Computed values

When the band of the symmetric Si-N stretch of N bonded to two C and Si (mixed with the Si-C stretch of CH3 bonded to Si; symmetric N-C stretch of CH3 bonded to N; one mode per cell) at the reacting site after the step O-H* + SiMe2(NMe2)2 → O-SiMe(NMe2)2* + CH4 on α-cristobalite SiO$_2$(101) slab bearing 4.9 single silanols (≡Si-OH) per square nanometer of surface (supercell cross-section 1.6 nm²) is calculated with rev-vdW-DF2 (remark: the product may have lower forms), the mean length of the bonds involved in the stretch is 1.752 angstrom. We ran r2SCAN on a free-standing 0.42 nm thick (110) film of OsAl (space group Pm-3m) (2 atomic layers, 300 K, current along [001]) (remark: not checked against measurements) and found that its ballistic-limit G/W (chemical potential shift Δμ = -0.2 eV) is 8.62 G₀/nm, its ballistic-limit G/W (chemical potential shift Δμ = -0.1 eV) is 8.35 G₀/nm, its ballistic-limit G/W (chemical potential shift Δμ = +0.1 eV) is 8.10 G₀/nm and its ballistic-limit G/W (chemical potential shift Δμ = +0.2 eV) is 7.61 G₀/nm. We ran HSE06 ΔSCF on r2SCAN geometries on Be on Si's site next to interstitial F in 4H-SiC (space group P63mc) (4H polytype, charge -1, on the Si site with 4 C at 1.89 to 1.90 Å, atom: F with 1 C at 1.46 Å and 1 Be at 1.54 Å, part of the defect) (remark: such values missed their lab check, which had only other elements) and found that its F 1s core-level binding energy shift relative to substitutional F on the C site in charge state +1 is -1.23 eV. When the Si–N bond-breaking reaction of the SiCN model cluster Si(CH$_3$)(NH$_2$)$_2$-NHSiH$_3$ with HO$_2$⁻ (O–O bond retained) in water (3 additional explicit water molecules, 1 M etchant, associative mechanism) is calculated with ωB97M-V/SMD//B3LYP-D4 (remark: this method missed its lab check; ωB97M-V's Si-N barriers are far below those from measured etch rates), the ΔG‡(25 °C, largest rise from reactants or any earlier minimum) is 66.7 kJ mol⁻¹, the per-bond log10 TST rate (rate in s⁻¹) for 1 M etchant at T = 25 °C is 1.1 and the log10 of the dilute-limit bimolecular TST rate constant per bond in M⁻¹ s⁻¹ at 25 °C is 1.1. We ran HSE06 (partly with r2SCAN force constants) + T-matrix and Boltzmann transport on oxygen-site selenium in rutile SnO$_2$ (space group P4$_2$/mnm, no. 136) (charge state 0, optimized geometry with off-center Se, 1E20 defects/cc, directional average) (remark: the same calculation in r2SCAN missed its lab check) and found that its k$_L$ (T = 300 K, boundary scattering length 20 nm) is 9.91 W/m·K, its k$_L$ (T = 300 K, boundary scattering length 100 nm) is 16.8 W/m·K and its k$_L$ (T = 300 K, boundary scattering length 1000 nm) is 25.2 W/m·K. We ran r2SCAN on HSE06 geometries on the complex formed by hafnium-site aluminum and hafnium-site titanium in ferroelectric orthorhombic HfO$_2$ (charge 0, spin 1/2, about C1 symmetry, nucleus: Al with 6 O at 1.88 to 2.03 Å, part of the defect, 1.88 Å from the atom with the most spin) (remark: a lower, rearranged state exists; the electron may be partly the host's own) and found that its ²⁷Al quadrupolar coupling constant is -5.41 MHz and its net spin within the atom's Voronoi cell is -0.009 electrons. When Ge1 Te1 (space group R3m, no. 160) (polar rhombohedral phase, (10-11)[-12-10] shear, remaining stresses relaxed) is calculated with r2SCAN, the stored elastic energy under 1.4% shear deformation is 0.7 meV per atom, the stored elastic energy under 2.4% shear deformation is 2.0 meV per atom, the stored elastic energy under 3% shear deformation is 3.0 meV per atom, the stored elastic energy under 3.5% shear deformation is 4.2 meV per atom, the stored elastic energy under 4.4% shear deformation is 6.4 meV per atom and the stored elastic energy under 5.2% shear deformation is 9.3 meV per atom. We ran r2SCAN on the recoil ejection of Cu from the surface of bare Cu(110) surface (impulse to the outermost Cu atom at 50° from the outward normal along a random open azimuth, 7 Cu–Cu bonds to the surface, 0.72 nm² surface cell at 0 K) and found that its mean copper-copper bond length to the surface before the kick is 2.48 angstrom, its pre-kick Bader charge of the kicked Cu is -0.01 e and its mean Bader charge on the bonded Cu neighbors before the kick is -0.01 e. When Rh(CO) adsorbed on Al/Rh-terminated RhAl(110) precovered with 4.9 AlCl per nm² (1.01 nm² cell) is calculated with rev-vdW-DF2 (remark: this method missed its lab check on clean surfaces), the energy of formation from Rh(s), CH$_4$(g), H$_2$O(g) and H$_2$(g) is -0.08 eV and the ΔE$_{ads}$ relative to the clean surface (positive = weaker adsorption) is -1.81 eV. We ran r2SCAN on hafnium-site aluminum in ordered Hf$_{0.5}$Zr$_{0.5}$O$_2$ (space group Pc, no. 7) (total magnetization (μB): 2 for q = +1, 1 for q = 0) (remark: the same atoms are lower as another defect; one charge would lose its carrier to a band; the host also self-traps holes; such energies were too low in their lab check) and found that its E$_{abs}$ for hole photoemission to the valence band from q = +1 (vertical) is 0.95 eV. We ran HISS on zirconium-site vanadium in monoclinic ZrO$_2$ (space group P2$_1$/c, no. 14) (total magnetization (μB): 0 for q = +1, 1 for q = 0) (remark: the host also self-traps holes; such values missed their lab check) and found that its photoluminescence linewidth at 0 K for recombination of a valence-band hole with the defect in charge state 0 is 0.50 eV. When cadmium-site bismuth in wurtzite CdSe (space group P6$_3$mc, no. 186) (optimal growth conditions for doping, Bi at 0 eV and Cd at -0.72 eV on a chemical-potential scale where the pure elements are 0) is calculated with r2SCAN+rVV10 with HSE06 band edges + a hydrogenic model with r2SCAN's band mass (remark: not checked against measurements), the formation energy in the 0 charge state with the Fermi level at the valence band maximum is 1.23 eV. We ran r2SCAN + transition-state theory on H interstitial in amorphous In-W-Zn-O (In:W:Zn = 3:1:2) (155-atom model no. 2) (remark: a learned potential made the glass; the activation energy is too high, to judge by measurements on In-Ga-Zn oxides) and found that its log10 of the defect diffusion coefficient in cm²/s for charge state +1 at 100 °C is -15.9, its log10 of the defect diffusion coefficient in cm²/s for charge state +1 at 200 °C is -13.1, its log10 of the defect diffusion coefficient in cm²/s for charge state +1 at 300 °C is -11.2 and its log10 of the defect diffusion coefficient in cm²/s for charge state +1 at 400 °C is -10.0. When a vacant gallium site in zincblende GaP (space group F-43m, no. 216) (total magnetization (μB): 3 for q = 0, 2 for q = -1) is calculated with HSE06 (remark: the spin is unsure; such barriers missed their lab check, and real ones can be far lower), the nonradiative electron capture barrier in the Marcus approximation, charge state 0 before capture is 2.14 eV and the non-radiative hole-capture barrier by Marcus theory, starting from charge state -1 is 0.06 eV. We ran rev-vdW-DF2 on the band of the antisymmetric Hf-N stretch of N bonded to two C and Hf (mixed with the rock of CH3 bonded to N; symmetric N-C stretch of CH3 bonded to N; 2 modes per cell) at the reacting site after the step Ge-H* + Hf(NMe2)4 → Ge-Hf(NMe2)3* + HNMe2 on hydrogen-terminated germanium (100)-(2×1) with one hydrogen atom at each end of every dimer (supercell cross-section 1.3 nm²) (remark: the product may have lower forms) and found that its mean length of the bonds involved in the stretch is 2.013 angstrom. We ran LAK on r2SCAN geometries on an O atom (bonded to 2 Ga and 1 Zn; 3.55 Å from the defect) at interstitial H (charge +1; as a hydroxyl; nearest metals Ga at 2.4 Å, Zn at 2.6 Å, Ga at 2.7 Å, Ga at 2.9 Å and Zn at 3.0 Å) in amorphous multicomponent oxide with In, Ga and Zn cations in a mole ratio of 1:3:2 (remark: such values missed their lab check; a learned potential made the glass) and found that its ¹⁷O quadrupolar coupling constant C_Q is 5.29 MHz. When GaMe3 adsorbed on Si(111), with one OH on each top Si atom (molecularly adsorbed at 0.87 per nm²) is calculated with r2SCAN+rVV10 (remark: an idealized termination; some Bader basins are ill defined), the Q$_{Bader}$(adsorbate), net is 0.00 e. When atomic N adsorbed on bare Ru(10-10) (coverage 1.09 per nm²) is calculated with rev-vdW-DF2 (remark: the same calculation in r2SCAN+rVV10 missed its lab check), the E$_{slab}$+ads − E$_{slab}$ − E$_{ads}$,free is -5.96 eV and the ΔE$_{ads}$ relative to ½ N$_2$(g) is -0.80 eV. When a single Hf adatom at a triangular-microfacet step edge (B step) on the (111) face of Rh is calculated with transition-state theory on r2SCAN+rVV10 with PBEsol's prefactor (remark: this method missed its lab check on barriers; the slab's magnetism may be an artefact; the prefactor is assumed, and may be tenfold off), the k$_{ex}$,down per path (T = 25 °C) is 1.3e+08 s⁻¹, the k$_{ex}$,down per path (T = 100 °C) is 9e+08 s⁻¹, the k$_{ex}$,down per path (T = 250 °C) is 7.9e+09 s⁻¹ and the k$_{ex}$,down per path (T = 400 °C) is 2.6e+10 s⁻¹. When a near-interface Ge dangling bond backed by three Ge, Al$_2$O$_3$ on Ge(001) (0.7 Å into the Ge from interface 1, the upper (001) face of Ge against Al2O3, total charge 0, reaction: Ge• + NH3 → Ge-NH2 + H) is calculated with r2SCAN+rVV10 (remark: one path at one site in one model; the bonds that change differ from those named; the released atom ends up bonded, not free; a carrier stays in the bands, so the reacting atoms have another charge; not checked against measurements), the barrier for the forward reaction is 1.28 eV, the backward barrier is 1.67 eV and the reaction energy is -0.39 eV. When silicon-site niobium in C1 N4 Si2 (space group Aea2, no. 41) is calculated with HSE06 (remark: the carriers may be the host's own; a charge may not be stable; a further charge may be stable; this method missed its lab check), the lower end of the stable charge-state range is -2 e. We ran r2SCAN ΔSCF on r2SCAN+rVV10 geometries on an F atom (in F4S, which has no bond to the surface; bonded to S; accepting an H bond from N; one of 2 alike) of reacted SF6 (split into F4S (with no bond to the surface) and 2 × F (on Ti)) on TiN(111) with a complete NH monolayer at the would-be N positions (adsorption density 1.08 nm⁻²) (remark: not checked against measurements; an idealized termination; other products may be lower; a charge-transfer final state, so the main line may lie higher) and found that its F 1s BE shift (after adding the work function of the surface without adsorbates, reference: F attached to S in SF$_6$ vapor) is -7.03 eV and its F 1s BE shift due to final-state effects, referenced to F bound to S in SF$_6$ vapor (WF of the adsorbate-free surface added to the BE) is -3.13 eV. When a surface Ni atom (bonded to 9 Ni, and to 2 C and Mo of the adsorbate; 0.1 Å above the adsorbate-free surface's top heavy atom) beside reacted Mo(CO)6 (split into C5MoO5 (on Ni) and CO (on Ni)) on pristine Ni(111) (adsorption density 1.20 nm⁻²) is calculated with PBEsol ΔSCF on r2SCAN+rVV10 geometries (remark: its lab check passed, but had no case like this; its calibration, in a metal, may not carry over; other products may be lower; about the mean of a spin-split line), the E$_B$(Ni 2p3/2) (E$_F$ = 0, calibrated to one experimental line) is 852.18 eV. We ran r2SCAN with semicore states on an In atom (bonded to 5 O at 2.01 to 2.21 Å) in indium zinc oxide (amorphous, 2 In per 1 Zn) (quenched structure 8, no defects) (remark: such values missed their lab check, which had only other elements; a learned potential made the glass) and found that its quadrupole coupling constant C_Q of ¹¹⁵In is 424 MHz. We ran ωB97M-V/C-PCM//B3LYP-D4 on Hf–N bond cleavage in HfF$_3$-NHHf(OH)$_3$ (a cluster model of an oxidized hafnium nitride surface) by HF in aqueous solution (3 additional explicit water molecules, 1 M etchant, pathway in which the metal first binds the incoming group) (remark: this method missed its lab check; the change with temperature is unreliable; the metal has fewer neighbors than in many solids, so may react far more easily than its film; the metal may hold too few waters; ωB97M-V's barriers on metals are below measured ones; forms with a further bridge, which can be much lower, were left out) and found that its per-bond log10 TST rate (rate in s⁻¹) for 1 M etchant at T = 80 °C is 0.8. When a Ga atom (bonded to 4 O; 2.34 Å from the defect) at interstitial H (charge +1; as a hydroxyl; nearest metals Ga at 2.3 Å, Ga at 2.5 Å, Ga at 2.6 Å, In at 2.8 Å and In at 2.9 Å) in indium gallium oxide (amorphous, 1 In per 2 Ga) is calculated with r2SCAN (remark: not checked against measurements; a learned potential made the glass; without the cell's charged background, about 0.2 eV higher per unit of positive charge; with the core hole its sign may differ), the initial-state ΔBE(Ga 1s) vs. the Ga mean in the defect-free film is 0.12 eV and the initial-state ΔBE(Ga 1s) vs. the same atom without the defect is 0.21 eV. When the bond scission of adsorbed CH$_3$CH$_2$CHC that gives CH$_3$CHCHC* and H* on platinum (111) is calculated with optB88-vdW//rev-vdW-DF2 (remark: not checked against measurements), the reaction energy for separately adsorbed reactants and products is 0.18 eV. We ran binary-encounter-Bethe (BEB) theory on Hartree-Fock orbitals with an ωB97M-V threshold on gaseous In(CH2tBu)Cl2 (name: dichloro(neopentyl)indium) (remark: this method missed its lab check) and found that its total electron-impact ionization cross section at the peak is 22.3 Å². We ran r2SCAN on Ge on La's site next to Si on La's site in hexagonal La2O3 (space group P-3m1) (charge 0, C1 but nearly Cs symmetry, local vibrational mode: the highest of 4 found about its light atoms, mainly a stretch of O-Si) (remark: its lab check passed, but had no case like this) and found that its harmonic vibrational frequency is 875 cm-1, its ω$_{harm}$ (defect ²⁸Si → ³⁰Si) is 861 cm-1 and its harmonic frequency ω with an O atom 1.64 Å away from the defect's Si labeled as ¹⁸O instead of ¹⁶O is 857 cm-1. We ran r2SCAN on HSE06 geometries on gallium-site technetium in wurtzite GaN (space group P6$_3$mc, no. 186) (charge +1, spin 1/2, about Cs symmetry, nucleus: Ga with 4 N at 1.93 to 1.98 Å, 3.15 Å from the atom with the most spin, mean of 4 alike) and found that its ⁶⁹Ga nuclear quadrupole coupling eQV_zz/h is 14.4 MHz and its net spin within the atom's Voronoi cell is 0.004 electrons. We ran r2SCAN+rVV10//rev-vdW-DF2 on Al(C$_2$H$_5$)$_3$Cl* on Al/Ru-terminated RuAl(110) (remark: the same calculation in rev-vdW-DF2 missed its lab check; a bond is so stretched that an adsorbate may be little more than its pieces; some starts fell apart, so it may be short-lived; the slab's lower magnetic state isn't used) and found that its energy of formation from Al(s), CH$_4$(g), HCl(g) and H$_2$(g) is 1.61 eV. When the ligand transfer F* + Al(CH3)3 → CH3* + AlF(CH3)2, which hands CH3 to a top Hf atom (originally bonded to 6 F) on amorphous-phase HfOF$_2$ (1.39 nm^2 surface supercell) is calculated with transition-state theory on rev-vdW-DF2//r2SCAN+rVV10 (remark: r2SCAN+rVV10 missed its lab check on barriers; a higher saddle may lie on the way; one site of one small amorphous model; the barrier may be largely the molecule's release from another site; the products lie above the transition state), the log10(rate/s⁻¹) per free site, from the gas at 1 Torr and 250 °C is 3.9, the log10(rate/s⁻¹) per free site, from the gas at 1 Torr and 350 °C is 3.1, the log10 of the first-order rate constant in s⁻¹ for reaction of the adsorbed reactant at 150 °C is 6.4, the log10 of the first-order rate constant in s⁻¹ for reaction of the adsorbed reactant at 250 °C is 7.6 and the log10 of the first-order rate constant in s⁻¹ for reaction of the adsorbed reactant at 350 °C is 8.3.